Relaxed structures from a DFT study of the reaction O-H* + TaCl5 → O-TaCl4* + HCl (first ligand exchange) on hydroxylated hexagonal La2O3(0001), with 10.0 OH per nm²

They can include metastable forms and reference structures, such as a clean host or a free molecule. Learned potentials proposed many of the starting structures, and made any amorphous part.

A slab (Cl5H12La36O60Ta), relaxed in r2SCAN+rVV10 with the first 45 atoms held:
114
Lattice="11.7859 0 0 -5.893 10.2069 0 0 0 30" pbc="T T F"
O 1.963 1.134 6
O 5.891 1.134 6
O 9.82 1.134 6
O -0.001 4.536 6
O 3.927 4.536 6
O 7.856 4.536 6
O -1.966 7.938 6
O 1.963 7.938 6
O 5.891 7.938 6
La -0.001 2.267 6.603
La 3.928 2.267 6.603
La 7.856 2.267 6.603
La -1.965 5.67 6.603
La 1.963 5.67 6.603
La 5.892 5.67 6.603
La -3.93 9.072 6.603
La -0.001 9.072 6.603
La 3.928 9.072 6.603
O 3.926 0 8.106
O 7.855 0 8.106
O 11.784 0 8.106
O 1.962 3.402 8.106
O 5.891 3.402 8.106
O 9.82 3.402 8.106
O -0.002 6.805 8.106
O 3.926 6.805 8.106
O 7.855 6.805 8.106
La 1.96 1.131 9.585
La 5.888 1.131 9.585
La 9.817 1.131 9.585
La -0.005 4.533 9.585
La 3.924 4.533 9.585
La 7.853 4.533 9.585
La -1.969 7.936 9.585
La 1.96 7.936 9.585
La 5.888 7.936 9.585
O -0.004 2.265 10.241
O 3.924 2.265 10.241
O 7.853 2.265 10.241
O -1.968 5.668 10.241
O 1.96 5.668 10.241
O 5.889 5.668 10.241
O -3.933 9.07 10.241
O -0.004 9.07 10.241
O 3.924 9.07 10.241
O 5.895 1.044 12.011
O 1.881 1.183 12.038
O 3.996 4.583 12.046
O 5.931 7.93 11.999
O 9.874 1.162 12.07
O 7.823 4.592 12.078
O -1.962 7.874 12.146
O 1.903 7.875 12.114
O -0.035 4.58 12.274
La 3.93 2.234 12.678
La 7.846 2.231 12.678
La 5.866 5.75 12.707
La -0.008 9.066 12.672
La 3.937 9.06 12.727
La 0 2.264 12.762
La -2.058 5.619 12.823
La 2.061 5.633 12.774
La -3.95 9.135 12.767
O 5.907 2.829 14.169
O 4.063 7.06 14.217
O 3.652 0.371 14.337
O 5.65 9.831 14.325
O 8.058 0.05 14.37
O 9.143 3.224 14.386
O 2.669 3.32 14.366
H 5.975 3.695 14.642
O -3.928 7.632 14.582
O -0.162 8.593 15
O 1.624 5.87 15.11
O 0.13 2.399 15.193
O 6.086 5.261 15.207
O -1.839 5.713 15.309
La 9.862 1.286 15.618
La 5.846 0.778 15.713
La 5.801 7.839 15.691
La 3.801 4.764 15.829
La 2.215 1.495 15.853
La 1.947 8.019 15.933
La 8.079 4.461 16.127
La -2.061 7.893 16.059
La 0.028 4.579 16.206
O 7.629 2.147 16.681
O 4.456 2.565 16.671
O 4.267 9.531 17.023
O 3.765 6.751 17.146
O -2.013 10.094 17.164
O -1.646 3.12 17.284
O 1.98 3.632 17.349
O 0.086 6.922 17.296
O -5.015 10.017 17.393
O 7.531 6.978 17.461
O 1.194 9.775 17.479
H 5.773 9.916 17.488
H 7.665 1.739 17.556
H 4.459 2.502 17.632
H 3.83 9.318 17.854
H 4.001 6.838 18.078
H -2.003 10.068 18.127
H 9.891 3.103 18.212
H 0.644 9.385 18.166
H -4.599 9.7 18.211
H 2.173 3.605 18.29
H 0.001 6.922 18.255
Cl 6.16 4.638 18.663
Cl -2.246 5.532 18.96
Ta 7.404 6.672 19.263
Cl 5.379 7.821 19.681
Cl -3.218 8.678 19.848
Cl 7.503 5.825 21.473

A slab (Cl5H12La36O60Ta), relaxed in r2SCAN+rVV10 with the first 45 atoms held:
114
Lattice="11.7859 0 0 -5.893 10.2069 0 0 0 30" pbc="T T F"
O 1.963 1.134 6
O 5.891 1.134 6
O 9.82 1.134 6
O -0.001 4.536 6
O 3.927 4.536 6
O 7.856 4.536 6
O -1.966 7.938 6
O 1.963 7.938 6
O 5.891 7.938 6
La -0.001 2.267 6.603
La 3.928 2.267 6.603
La 7.856 2.267 6.603
La -1.965 5.67 6.603
La 1.963 5.67 6.603
La 5.892 5.67 6.603
La -3.93 9.072 6.603
La -0.001 9.072 6.603
La 3.928 9.072 6.603
O 3.926 0 8.106
O 7.855 0 8.106
O 11.784 0 8.106
O 1.962 3.402 8.106
O 5.891 3.402 8.106
O 9.82 3.402 8.106
O -0.002 6.805 8.106
O 3.926 6.805 8.106
O 7.855 6.805 8.106
La 1.96 1.131 9.585
La 5.888 1.131 9.585
La 9.817 1.131 9.585
La -0.005 4.533 9.585
La 3.924 4.533 9.585
La 7.853 4.533 9.585
La -1.969 7.936 9.585
La 1.96 7.936 9.585
La 5.888 7.936 9.585
O -0.004 2.265 10.241
O 3.924 2.265 10.241
O 7.853 2.265 10.241
O -1.968 5.668 10.241
O 1.96 5.668 10.241
O 5.889 5.668 10.241
O -3.933 9.07 10.241
O -0.004 9.07 10.241
O 3.924 9.07 10.241
O 5.885 1.026 12.008
O 1.911 1.187 12.016
O 9.862 1.182 12.028
O 5.877 7.949 11.95
O 3.987 4.558 12.1
O 7.767 4.563 12.088
O 0.02 4.559 12.24
O -1.913 7.883 12.18
O 1.934 7.9 12.155
La 3.923 2.206 12.677
La 7.85 2.215 12.695
La -2.04 5.59 12.721
La 5.882 5.796 12.728
La -4.005 9.126 12.7
La 0.009 9.065 12.691
La -0.02 2.221 12.819
La 2.058 5.629 12.766
La 3.995 9.13 12.752
O -5.807 10.062 14.089
O 5.852 2.663 14.271
O 2.547 3.183 14.339
O 9.253 3.27 14.272
O -4.071 7.18 14.274
O 4.091 7.287 14.295
O 3.598 0.081 14.417
O 8.127 0.261 14.499
H 5.898 3.559 14.693
O -1.617 5.918 15.079
O 0.055 8.696 15.099
O 5.869 5.138 15.199
O 1.805 5.822 15.162
O -0.055 2.469 15.39
La -2.197 8.068 15.641
La 1.928 1.351 15.738
La 8.11 4.71 15.775
La 5.883 7.726 15.784
La 5.974 0.752 15.867
La 9.72 1.46 15.886
La 3.728 4.52 15.908
La 2.182 7.991 15.929
La 0.031 4.723 16.225
O 4.282 9.367 16.631
O 7.525 2.462 16.657
O 4.152 2.119 16.756
O -4.174 9.398 16.781
O 4 6.555 17.177
O 7.91 6.693 17.18
O -1.947 3.928 17.347
O 1.87 3.579 17.39
O 0.315 7.016 17.451
H 7.489 2.427 17.624
H 4.226 9.341 17.597
H 4.229 2.121 17.719
H -0.461 8.379 17.674
H -4.065 9.058 17.674
O -1.115 9.18 17.654
O 1.651 9.835 17.747
H -3.721 6.607 18.126
H 3.925 6.796 18.109
H 9.676 3.571 18.225
H 2.018 3.43 18.328
H 0.505 6.9 18.391
H -1.175 9.475 18.571
Cl 9.701 1.332 18.976
Cl 6.093 1.634 19.367
Ta 1.89 10.062 19.541
Cl 3.498 8.321 19.796
Cl 0.253 8.572 20.362
Cl 8.168 0.705 21.728

A slab (Cl5H12La36O60Ta), relaxed in r2SCAN+rVV10 with the first 45 atoms held:
114
Lattice="11.7859 0 0 -5.893 10.2069 0 0 0 30" pbc="T T F"
O 1.963 1.134 6
O 5.892 1.134 6
O 9.82 1.134 6
O -0.001 4.536 6
O 3.927 4.536 6
O 7.856 4.536 6
O -1.966 7.938 6
O 1.963 7.938 6
O 5.892 7.938 6
La -0.001 2.267 6.603
La 3.928 2.267 6.603
La 7.856 2.267 6.603
La -1.965 5.67 6.603
La 1.963 5.67 6.603
La 5.892 5.67 6.603
La -3.93 9.072 6.603
La -0.001 9.072 6.603
La 3.928 9.072 6.603
O 3.926 0 8.106
O 7.855 0 8.106
O 11.784 0 8.106
O 1.962 3.402 8.106
O 5.891 3.402 8.106
O 9.82 3.402 8.106
O -0.002 6.805 8.106
O 3.926 6.805 8.106
O 7.855 6.805 8.106
La 1.96 1.131 9.585
La 5.888 1.131 9.585
La 9.817 1.131 9.585
La -0.005 4.533 9.585
La 3.924 4.533 9.585
La 7.853 4.533 9.585
La -1.969 7.936 9.585
La 1.96 7.936 9.585
La 5.888 7.936 9.585
O -0.004 2.265 10.241
O 3.924 2.265 10.241
O 7.853 2.265 10.241
O -1.968 5.668 10.241
O 1.96 5.668 10.241
O 5.889 5.668 10.241
O -3.933 9.07 10.241
O -0.004 9.07 10.241
O 3.924 9.07 10.241
O 1.939 1.146 11.949
O 5.886 1.073 12.012
O 9.86 1.141 11.972
O 5.881 7.963 11.983
O -1.925 7.905 12.072
O 1.928 7.923 12.134
O 7.819 4.545 12.214
O -0.012 4.58 12.162
O 3.94 4.553 12.193
La 0.008 2.215 12.746
La 3.875 2.2 12.686
La 7.904 2.182 12.698
La -2.017 5.68 12.702
La 1.992 5.655 12.735
La -3.954 9.092 12.731
La -0.026 9.097 12.676
La 5.877 5.799 12.755
La 3.967 9.119 12.755
O 5.89 2.784 14.148
O 0.21 0.096 14.151
O 3.69 0.141 14.26
O 1.991 3.046 14.326
O -4.072 7.112 14.277
O 4.061 7.271 14.3
O 8.124 0.205 14.373
O 9.637 3 14.388
H 5.85 3.625 14.666
O 0.005 8.604 15.014
O -1.623 5.79 15.057
O 1.713 5.778 15.11
O 5.811 5.164 15.226
La 8.092 4.642 15.642
La 5.83 0.746 15.719
La 1.948 1.081 15.695
La 3.655 4.588 15.851
La 5.913 7.597 15.856
La 2.096 7.96 15.885
La 9.493 1.314 16.036
La -0.019 4.544 16.125
La -1.967 7.883 16.065
O 4.019 2.264 16.443
O 7.3 2.515 16.608
O -0.032 2.058 16.704
O 4.379 9.326 16.669
O -4.128 9.126 16.759
O 7.879 6.419 17.213
O 3.894 6.618 17.15
O -2.147 3.801 17.291
O -0.014 6.747 17.255
O 1.743 9.99 17.268
H 4.02 2.231 17.41
O -1.28 9.78 17.427
H 7.347 2.556 17.571
O 1.966 4.116 17.645
H 4.086 9.159 17.573
H 0.092 2.061 17.664
H -4.107 9.188 17.721
H 3.812 6.475 18.101
H 1.239 9.936 18.088
H -2.019 3.848 18.243
H 7.899 6.228 18.156
H 0.127 6.794 18.207
H -1.774 10.181 18.15
Cl 2.239 1.435 18.972
Cl 4.628 4.008 18.977
Ta 2.221 3.904 19.442
Cl -0.11 3.738 19.858
Cl 2.189 6.203 19.949
Cl 2.774 3.278 21.655

A slab (Cl4H11La36O60Ta), relaxed in r2SCAN+rVV10 with the first 45 atoms held:
112
Lattice="11.7859 0 0 -5.893 10.2069 0 0 0 30" pbc="T T F"
O 1.963 1.134 6
O 5.891 1.134 6
O 9.82 1.134 6
O -0.001 4.536 6
O 3.927 4.536 6
O 7.856 4.536 6
O -1.966 7.938 6
O 1.963 7.938 6
O 5.891 7.938 6
La -0.001 2.267 6.603
La 3.928 2.267 6.603
La 7.856 2.267 6.603
La -1.965 5.67 6.603
La 1.963 5.67 6.603
La 5.892 5.67 6.603
La -3.93 9.072 6.603
La -0.001 9.072 6.603
La 3.928 9.072 6.603
O 3.926 0 8.106
O 7.855 0 8.106
O 11.784 0 8.106
O 1.962 3.402 8.106
O 5.891 3.402 8.106
O 9.82 3.402 8.106
O -0.002 6.805 8.106
O 3.926 6.805 8.106
O 7.855 6.805 8.106
La 1.96 1.131 9.585
La 5.888 1.131 9.585
La 9.817 1.131 9.585
La -0.005 4.533 9.585
La 3.924 4.533 9.585
La 7.853 4.533 9.585
La -1.969 7.936 9.585
La 1.96 7.936 9.585
La 5.888 7.936 9.585
O -0.004 2.265 10.241
O 3.924 2.265 10.241
O 7.853 2.265 10.241
O -1.968 5.668 10.241
O 1.96 5.668 10.241
O 5.889 5.668 10.241
O -3.933 9.07 10.241
O -0.004 9.07 10.241
O 3.924 9.07 10.241
O 5.898 1.048 12.025
O 1.888 1.172 12.037
O 9.883 1.169 12.04
O 5.889 7.924 11.959
O 3.99 4.577 12.082
O 7.805 4.575 12.1
O -1.937 7.902 12.128
O 1.904 7.894 12.125
O -0.005 4.549 12.259
La 3.905 2.224 12.678
La 7.88 2.225 12.681
La 2.045 5.636 12.736
La 5.89 5.774 12.719
La -0.013 9.073 12.659
La 3.97 9.096 12.746
La 0 2.226 12.84
La -2.04 5.64 12.751
La -4.003 9.11 12.75
O 5.898 2.816 14.171
O 5.813 9.868 14.158
O 2.544 3.244 14.33
O 9.299 3.218 14.322
O 3.996 7.18 14.303
O -4.014 7.283 14.339
O 3.674 0.27 14.411
O 8.128 0.201 14.465
H 5.905 3.677 14.663
O -0.02 8.706 15.032
O -1.699 5.846 15.137
O 1.65 5.873 15.102
O 5.934 5.222 15.208
O 0.065 2.333 15.396
La 5.864 0.833 15.683
La 5.87 7.819 15.731
La 9.793 1.373 15.809
La 3.718 4.722 15.787
La 8.105 4.654 15.842
La 2.161 1.423 15.908
La -2.088 8.019 15.905
La 2.038 7.984 15.883
La 0.007 4.625 16.167
O 7.564 2.323 16.681
O 4.404 2.558 16.692
O 4.064 9.344 16.769
O -4.458 9.481 16.802
O 7.917 6.672 17.242
O 3.874 6.602 17.25
O 0.017 6.93 17.281
O -1.705 10.045 17.293
O 1.915 3.627 17.372
O -1.886 3.651 17.366
H 4.382 2.353 17.633
H 7.544 2.378 17.643
H 4.149 9.198 17.717
H -4.076 9.304 17.667
O 1.266 9.785 17.732
H 7.902 6.661 18.203
H 3.789 6.769 18.193
H -0.006 7.1 18.229
H -1.482 9.986 18.227
H 9.72 3.406 18.278
H 2.175 3.67 18.296
Ta 1.463 10.017 19.442
Cl 9.343 1.111 19.537
Cl 6.187 1.826 19.815
Cl 2.796 8.189 20.087
Cl -0.383 8.887 20.347
